Calculated properties

Within r²SCAN+rVV10, rutile-type TiO$_2$ with 2 substitutional La on the Ti sublattice and 2 interstitial Li per 8-formula-unit cell (lowest arrangement found, stress-free, space group Ima2, the ideal rutile cell's axes a ≤ b) (remark: not checked against measurements; the cell is polar, so this may be a frozen ferroelectric's response; undoped rutile TiO2 comes out much too soft; includes local shifts around the defects) is found to have a formal-charge ionic polarization of 29.5 μC/cm².

Within HSE06 ΔSCF on r²SCAN geometries, C on Al's site next to interstitial O in α-Al2O3 (space group R-3c) (charge -1, atom: C with 3 O at 1.17 to 1.41 Å, part of the defect) (remark: such values missed their lab check) is found to have a C 1s core-level binding energy shift relative to substitutional C on the Al site in charge state +1 of -3.04 eV.

the silylation channel of the gas-phase Nb(CH$_3$O)$_5$ + Si$_2$H$_6$ reaction leading to Nb(CH$_3$O)$_4$(SiH$_3$) + SiH$_3$OCH$_3$ was studied in transition-state theory with Eckart tunneling on ωB97M-V//ωB97X-D3(BJ) (remark: not checked against measurements), where its decadic logarithm of the fraction of reactive collisions in the infinite-pressure limit at 100 °C equals -17.4, its decadic logarithm of the fraction of reactive collisions in the infinite-pressure limit at 200 °C equals -15.1, its decadic logarithm of the fraction of reactive collisions in the infinite-pressure limit at 300 °C equals -13.6 and its decadic logarithm of the fraction of reactive collisions in the infinite-pressure limit at 400 °C equals -12.5.

Within DFT-r2SCAN, bcc W(100) slab with one C adsorbate atom per surface supercell (161 Å² surface cell) (remark: not checked against measurements; the bare face reconstructs in this cell) is found to have a k∥-conserving fraction of electron reflection of 0.66 and a share of reflected electrons that change band of 0.37.

Within rev-vdW-DF2, Ti(CH3CH(CH3)O)3(CH3C(CH3)O) adsorbed on Al-terminated Al3Ti(110) (remark: this method missed its lab check) is found to have a formation energy w.r.t. Ti(s) + CH$_4$(g) + H$_2$O(g) + H$_2$(g) of 1.72 eV.

Within HSE06-D3(BJ)//r²SCAN+rVV10, the reaction SiH2(g) → SiH2* (addition to dangling bonds; the Si atom bridges the two sites) at two neighbouring atoms of a step's edge (bare Si and bare Si) on otherwise H-passivated Si(001)-2×1 surface with non-rebonded SB steps (4.73 nm² cell) (remark: not checked against measurements; a structure isn't fully relaxed) is found to have a reaction energy ΔE, separated reactants → product of -4.07 eV.

Within r²SCAN+rVV10, the reaction La* + NbF5(g) → [1 Nb in La's place, with 2 F adsorbed]* + LaF3(g) at a top La atom (originally bonded to 6 O) on clean (0001) face of hexagonal-phase La$_2$O$_3$ (1.20 nm² cell) (remark: not checked against measurements) is found to have a conversion reaction energy of -1.93 eV.

Ni on Ga's site in α-Ga2O3 (space group R-3c) was studied in DFT-HSE06 (remark: this method missed its lab check), where its lowest charge state that is stable equals -1 e.

Within r²SCAN+SOC + a Boltzmann size-effect model, hexagonal WRh$_3$ (space group P6$_3$/mmc) (averaged over orientations, single crystal with fully diffuse surfaces) (remark: not checked against measurements; its bulk resistivity comes from a calculation that missed its lab check) is found to have an electrical resistivity as a 5 nm thin film at 295 K of 35.0 micro-ohm cm, an electrical resistivity as a 10 nm thin film at 295 K of 29.0 micro-ohm cm, an electrical resistivity as a 20 nm thin film at 295 K of 25.8 micro-ohm cm and an electrical resistivity as a 50 nm thin film at 295 K of 23.9 micro-ohm cm.

Within DFT-r2SCAN, the CsCl-type RhAl(110) / 4 atomic planes of rock-salt TiN(001) / CsCl-type RhAl(110) junction (listed from the bottom up, matched at 7:10:7 surface cells, strained by up to 1%, each crystal's close-packed rows turned from the last one's by 9° then 9°) (remark: an idealized interface) is found to have a net charge per unit area of the bottom RhAl from Bader analysis of -0.9 e/nm², a net Bader charge of the TiN normalised by interface area of 1.7 e/nm² and a Bader-partitioned net charge per unit area of the upper RhAl of -0.9 e/nm².

Within DFT-r2SCAN, an O atom (bonded to 2 In, 1 Ga and 1 Zn at 2.04 to 2.25 Å) in amorphous InGaZnO4 (defect-free, quenched sample 7) (remark: such values missed their lab check; a learned potential made the glass) is found to have a ¹⁷O C_Q of -2.44 MHz and a quadrupolar asymmetry of 0.43.

The reaction C5H13O2Si* + H2 → C5H14O2Si + H* at a full inhibitor layer of trimethoxy(propyl)silane (bound by Si(nPr)(OMe)3 + H* → SiC5H13O2* + CH4O; 2.0 per nm²) on amorphous TiO$_2$ surface bearing 4.1 OH groups per nm² (1.46 nm² cell, gas at 10 Pa) was studied in transition-state theory on ωB97M-V//r²SCAN+rVV10 (remark: r2SCAN+rVV10 missed its lab check on layers' densities and losses; one patch of a glass that a learned potential made), where its base-10 logarithm of the unimolecular rate constant from the adsorbed state in s⁻¹ at 250 °C equals -11.6.

Within DFT-HSE06, near-interface N vacancy in Al$_2$O$_3$/Al$_{0.25}$Ga$_{0.75}$N(0001) (4.0 Å into the Al0.25Ga0.75N from interface 1, the Ga face, (0001), of Al0.25Ga0.75N against Al2O3, at a site bonded to 2 Al + 2 Ga) (remark: one site in one model; a metastable level; this method missed its lab check) is found to have a defect level above the Al$_{0.25}$Ga$_{0.75}$N VBM for a change of charge from +3 to +2 with atoms frozen in the initial-state geometry of 1.71 eV, a lattice relaxation energy following the vertical +3 → +2 transition of 1.10 eV, a defect level above the Al$_{0.25}$Ga$_{0.75}$N VBM for a change of charge from +2 to +3 with atoms frozen in the initial-state geometry of -0.38 eV, a lattice relaxation energy following the vertical +2 → +3 transition of 0.99 eV and a mass-weighted structural difference between the equilibrium geometries in charge states +3 and +2 of 3.5 amu^½ Å.

Within B2GP-PLYP-D3(BJ)//ωB97X-D3(BJ), the gas-phase dissociative ionization e⁻ + HiPr-fmd → (CH3)2CHNCHNH + iPr⁺ + 2 e⁻ (parent molecule: N,N'-diisopropylformamidine) (remark: this method's mean absolute error is over its lab check's limit) is found to have a thermochemical reaction threshold ΔE(0 K) of 10.81 eV.

An O atom (neighbours Zn at 1.93 Å (which has 4 O), Zn at 2.00 Å (4 O), Zn at 2.07 Å (3 O), In at 2.10 Å (5 O); 2.45 Å from the defect) at an O vacancy holding one H (charge +1; as H on metal; the missing O was bonded to 3 In and 1 Zn; nearest metals Zn at 2.0 Å, In at 2.1 Å, In at 2.2 Å, In at 2.7 Å and Zn at 2.8 Å) in amorphous indium zinc oxide with an atomic In:Zn ratio of 1:3 was studied in LAK on r²SCAN geometries (remark: such values missed their lab check; a learned potential made the glass), where its ¹⁷O C_Q equals 1.58 MHz and its quadrupolar asymmetry equals 0.47.

Within r²SCAN + defect scattering theory, an interstitial F atom in cubic ruthenium aluminide (space group Pm$\bar{3}$m) (remark: not checked against measurements; may not be converged with the cell's size) is found to have a residual resistivity increase per at.% of defects, dilute limit of 13.1 μΩ cm per at.%.